α-aluminum(III) oxide (R-3c), C_O center, charge -1, spin 1/2, about C2 symmetry, nucleus: Al with 1 C at 1.88 Å and 5 O at 1.88 to 2.06 Å, 1.88 Å from the atom with the most spin, mean of 2 alike / hybrid DFT (HSE06) / ²⁷Al nuclear quadrupole coupling constant (NQCC): -15.8 MHz / EFG asymmetry (V_xx − V_yy)/V_zz: 0.18 / spin-up minus spin-down electron count in the atom's Voronoi cell: 0.018 electrons / s-projected spin magnetization within the atom's PAW sphere: -0.001 electrons / p-orbital spin population in the atom's PAW sphere: 0.002 electrons / d-projected spin magnetization within the atom's PAW sphere: 0.005 electrons
[In(C3H7NO2)(OH)(H2O)4]²⁺ complex in water, octahedral, singlet, ligand bound by 1 carboxyl O, protonated at amine N; ligand, in any protonation state: β-alaninate / ωB97M-V/SMD//B3LYP-D4 with no outer waters / HOMO energy level (E_HOMO): -10.616 eV / E_LUMO (possibly a diffuse state): 0.047 eV / implicit solvation energy: -888.3 kJ mol⁻¹ / molecular dipole moment referenced to the center of mass: 12.13 D
amorphous In2O3 (a-In2O3), O atom (bonded to 3 In at 2.05 to 2.15 Å), pristine, quenched model 4 / LAK on r2SCAN geometries (remark: such values missed their lab check; a learned potential made the glass) / ¹⁷O quadrupolar coupling constant C_Q: 3.25 MHz
low-density a-InGaZnO4 model with ρ = 5.53 g·cm⁻³, In atom (bonded to 6 O; 3.60 Å from the defect) at an O vacancy holding two H (charge +2; as one H on metal and a hydroxyl; the missing O was bonded to 2 In and 1 Zn; nearest metals In at 2.1 Å, In at 2.1 Å, Zn at 2.6 Å, Zn at 3.6 Å and Zn at 3.6 Å) / HSE06 on r2SCAN geometries (remark: such values missed their lab check, which had only other elements; a learned potential made the glass) / C_Q(¹¹⁵In): -171 MHz
monoclinic HfO2 (P21/c), S migration by the vacancy mechanism, path: the lowest for long-range travel within one plane, on O's site, paired with a vacancy of O, charge +2 / DFT (r2SCAN) (remark: not checked against measurements) / migration energy barrier: 2.50 eV
a-SiO2 (4.1 OH/nm²), reaction O-H* + HBpin → O-B(pin)* + H2 (HBpin = pinacolborane), 1.45 nm² of surface per supercell / optB88-vdW//r2SCAN+rVV10 (remark: r2SCAN+rVV10 missed its lab check on barriers; one patch of a glass that a learned potential made; the slab has a lower form) / activation energy E_a referenced to the adsorbed state: 1.47 eV / transition-state energy relative to the separated reactants: 0.26 eV
Zn(C2H5)F adsorbed on the Ru(0001) surface / optB88-vdW//rev-vdW-DF2 (remark: the same calculation in rev-vdW-DF2 missed its lab check on binding energies) / harmonic free energy of adsorption at 10 Pa and 200 °C: -0.34 eV / harmonic free energy of adsorption at 10 Pa and 300 °C: -0.10 eV / harmonic free energy of adsorption at 10 Pa and 400 °C: 0.14 eV
H/Si(001)-(2×1), H-covered everywhere but the reaction site, reaction Si2H5* + H* → SiH2* + SiH4(g) (elimination from an adsorbed fragment; the group's SiH3 leaves with the other site's H) at neighbouring atoms of two dimers in one row (Si-Si2H5 and Si-H), slab model with a 2.36 nm² lateral cell / r2SCAN+rVV10 (remark: not checked against measurements) / activation barrier: 2.56 eV / ΔE‡_rev (adsorbed products): 1.54 eV